First-principles data

Within PBEsol, ZrTiGe2O8 (Immm) is found to have a formation enthalpy of -2.47 eV/atom.
Within optB88-vdW, In2B3AlAs6 (Cm, no. 8) is found to have a formation enthalpy of 0.04 eV/atom.